| crystal | space group | case | functional | remark | result |
|---|---|---|---|---|---|
| acid dissociation [Cd(C3H2O4)(H2O)6] ⇌ [Cd(C3H2O4)(OH)(H2O)3]⁻ + H⁺ + 2 H2O in water | - | ligand, in any protonation state: malonate | LC-ωPBE-D3(BJ)/SMD//B3LYP-D4 with no outer waters and a literature proton hydration energy | the same calculation in ωB97M-V/SMD missed its lab check; the method's mean absolute error on like measurements is 4.1 log units | acid dissociation constant (pKa) at 25 °C 10.0 |
| monoclinic ZrO2 | P21/c | Ge on Zr's site next to Ge on Zr's site, charge -1, spin 1/2, about C1 symmetry, nucleus: Zr with 7 O at 2.05 to 2.27 Å, 3.64 Å from the atom with the most spin | PBEsol on HSE06 geometries | this charge is never the stable one; the isotropic part is numerically unsure by about 3 MHz; the isotropic part lacks core polarization | ⁹¹Zr isotropic hyperfine coupling constant -5.29 MHz |
| Co | Fm-3m, cubic | Mn_Co-C_i pair, 108-site supercell, 3.96 Å apart, sharing 1 host neighbour, C beside 6 Co, antiparallel moments | r²SCAN | - | shortest C-Co interatomic distance 1.86 Å |
| the reaction (CH3)2NNH2* → N(CH3)2* + NH2* on Rh(111) precovered with 1.9 (EtCp) per nm² | - | 1.57 nm² cell | harmonic transition-state theory on RPBE//rev-vdW-DF2 | may be too fast, as any rise to the separated fragments isn't counted | log10 of the forward rate constant in s⁻¹ at 200 °C 10.7; log10 of the forward rate constant in s⁻¹ at 300 °C 11.1; log10 of the forward rate constant in s⁻¹ at 400 °C 11.5 |
| amorphous In-Ga-Zn oxide (In:Ga:Zn = 1:1:2) | - | O atom (bonded to 1 In, 1 Ga and 2 Zn; to 1 Ga and 2 Zn without the defect; 3.62 Å from the defect) at interstitial H (charge -1; as a hydroxyl; nearest metals Zn at 2.5 Å, Zn at 2.6 Å, Ga at 2.7 Å, In at 2.9 Å and Zn at 3.0 Å) | r²SCAN | such values missed their lab check; a learned potential made the glass; metals trap two of the electrons, and in HSE06 such forms are almost never as stable as charge +1; includes a lasting rearrangement of the glass | ¹⁷O quadrupole coupling constant (C_Q) -2.20 MHz; electric field gradient asymmetry parameter 0.83 |
| interstitial N2 molecule in amorphous In-Ga-Zn oxide (In:Ga:Zn = 5:1:3) | - | - | DD-PBE0 | a learned potential made the glass; not checked against measurements; a lower hop is often missed; one hop doesn't show how mobile it is | N2 migration barrier standard deviation (lowest single hop per site, over sites next to voids, defect charge 0) 0.82 eV |
| BiBr(H2O)7²⁺ (aq) | - | dodecahedral, singlet | B3LYP-D4/C-PCM with 12 explicit outer waters | - | mean length of the Bi–Br bonds 2.952 Å; mean Bi–O(aqua) distance 2.570 Å; nHB donated to outer-shell waters 13; H-bond count with outer waters (solute as acceptor) 8 |
| RuTi intermetallic | Pm-3m, cubic | vacancy-mediated potassium diffusion, on Ti's site, paired with a vacancy of Ti | optB86b-vdW on r2SCAN geometries | the same calculation in r2SCAN missed its lab check; may not be converged with the cell's size; an upper bound | extrinsic diffusion activation energy (fixed vacancy concentration) 2.62 eV |
| reaction Pt(MeCp)(CH3)2* → Pt(CH3)2* + (MeCp)* on Pt(111) | - | - | harmonic transition-state theory on r2SCAN+rVV10//rev-vdW-DF2 | the same calculation in rev-vdW-DF2 missed its lab check on barriers; an adsorbate's ring lies on the surface, and has nearly left its metal | log10 of the forward rate constant in s⁻¹ at 200 °C 9.3; log10 of the forward rate constant in s⁻¹ at 300 °C 10.1; log10 of the forward rate constant in s⁻¹ at 400 °C 10.7 |
| beta-Si3N4 | P63/m | Hf on Si's site next to Si on N's site, in its lowest form at each charge | DD-r2SCAN | not checked against measurements | relaxation volume in charge state -2 with the Fermi level at the valence band maximum 14.7 Å^3; relaxation volume ΔV_rel of the -2 charge state, Fermi energy at the conduction band edge 10.1 Å^3 |
| MgSiO3 glass | - | one Kr atom, at one cell's lowest site, centred 2.61 Å from the nearest atom of the undisturbed glass, closest contact Kr to Mg 2.64 Å | PBE0-D3(BJ) on r2SCAN+rVV10 geometries | not checked against measurements; a learned potential made the glass; bonds of the glass change | solution energy E_sol (gas-phase reference, negative = bound) 0.61 eV |
| second transition structure along the aqueous reaction pathway for water-induced Si–Ge scission in SiGe modeled as a SiH2(GeH3)-GeH3 cluster | - | 4 further explicit waters, in pure water, direct path with no adduct; at this point: 2 H transfers | B3LYP-D4/C-PCM | - | r(Si–Ge_leaving) 4.185 Å; imaginary frequency (absolute value) 1187 cm⁻¹ |